DFT results

[HSE06 on r2SCAN geometries] amorphous Ga-Zn oxide (Ga:Zn = 1:5), H on metal at an O vacancy holding two H (charge 0) (remark: such values missed their lab check, which had only other elements; a learned potential made the glass; some sites include a lasting rearrangement of the glass): magnitude of the ²H NQCC C_Q, 4-site average = 0.077 MHz, unsigned quadrupolar coupling C_Q of the ²H nucleus, lowest value among 4 sites = 0.060 MHz, maximum magnitude of the ²H quadrupolar coupling constant C_Q over 4 sites = 0.093 MHz, 1σ scatter of absolute ²H C_Q values over 4 sites = 0.017 MHz
[PBE0-D3(BJ)//ωB97X-D3(BJ)] the gas-phase ligand exchange Zn(CH3)2 + AlCl3 → Zn(CH3)Cl + Al(CH3)Cl2 (remark: not checked against measurements): heat of reaction ΔH at 298 K = -21.3 kJ/mol
[ωB97M-V//ωB97X-D3(BJ)] gas-phase dissociative ionization e⁻ + Si(NH2)(OMe)3 → Si(NH2)(OMe)2⁺ + OCH3 + 2 e⁻ (remark: not checked against measurements): E_th (thermochemical, 0 K) = 11.01 eV
[r2SCAN meta-GGA] hexagonal Ru in P6₃/mmc, bound vacancy–oxygen pair, O at a site neighboring 3 Ru (remark: rough, from a coarse k-mesh): trace of the relaxation volume tensor = 0.1 Å3
[rev-vdW-DF2] the reaction cyclo[C(CH2CH3)CH2CH2CH2CH2CH2]* → cyclo[C(CH2CH3)CH2CH2CH2CH2CH]* + H* on Mo(110) (remark: this method missed its lab check): forward activation barrier from the adsorbed reactant = 0.19 eV
[RPBE//r2SCAN+rVV10] α-cristobalite SiO₂(101) terminated by 4.9 non-geminal single silanol groups per nm², reaction O-GaMe2* + O3 → O-GaMe(CH2-OOOH)* (oxidant's insertion; following O-H* + GaMe3 → O-GaMe2* + CH4; the grafted Ga is bonded to one O and one OH of the surface), surface cell area 1.63 nm² (remark: not checked against measurements): energy of the product relative to the separated reactants = -1.32 eV, reaction energy ΔE, separated reactants → product, at the most favorable site found = -1.34 eV
[PBEsol + Boltzmann transport with a constant mean free path] ThSi2-type BaGe₂ in I4₁/amd, r2SCAN-relaxed structure (remark: not checked against measurements): orbital magnetoresistance with the field perpendicular to the current (three-axis average, field × mean free path = 100 T nm) = 3.7 %, orbital magnetoresistance with the field perpendicular to the current (three-axis average, field × mean free path = 1000 T nm) = 82 %, ordinary (orbital) longitudinal magnetoresistance averaged over three axes at a field–mean-free-path product of 100 T nm = 2.0 %, ordinary (orbital) longitudinal magnetoresistance averaged over three axes at a field–mean-free-path product of 1000 T nm = 32 %
[r2SCAN+rVV10//rev-vdW-DF2] reaction Ta(N(CH3)2)3(NH2)* → Ta(HN(CH3)2)(N(CH3)2)2(NH)* on N-terminated ε-TaN(10-11) (remark: the same calculation in rev-vdW-DF2 missed its lab check): forward activation barrier from the adsorbed reactant = 1.95 eV